Computed values

Zr2TiTe2 (I4/mmm), (001) surface; r²SCAN+rVV10; surface energy: 0.2 J/m2
HgCd₃Ta₄O₁₄ (Pmna), (111) surface plane; DFT (r2SCAN) (remark: may be polar); surface energy: 1.4 J/m2
LiCa₂AsSe (P6₃/mmc), (101̄2) surface plane; r²SCAN+rVV10; surface energy: 0.9 J/m2
RbNaSnGeO₅ (P2₁/c), (001) surface plane, different surface termination; DFT (r2SCAN); surface energy: 0.4 J/m2
Hf₂Cu₂Ga₃ (Cmcm), (112) surface plane; DFT (r2SCAN); surface energy: 1.6 J/m2
CdZrSn5O13 (C2/m), (100) surface; DFT (r2SCAN); surface energy: 1.3 J/m2
Ba₄P₂S (Cc), (101̄) surface plane; r²SCAN+rVV10 (remark: may be polar); surface energy: 0.7 J/m2
Cs₅RbPtTe₂ (Amm2), (131) surface plane; r²SCAN+rVV10; surface energy: 0.3 J/m2
Ti3NbTc4 (I4/mmm), (213) surface; DFT (r2SCAN); surface energy: 3.0 J/m2
CuSe (F4̄3m), (311) surface plane; DFT (r2SCAN); surface energy: 0.5 J/m2
Ca₉Ge₂S₈ (Cm), (001) surface plane; DFT (r2SCAN) (remark: may be polar); surface energy: 0.4 J/m2
Cd14GeTe16 (Pmm2), (100) surface; r²SCAN+rVV10 (remark: may be polar); surface energy: 0.5 J/m2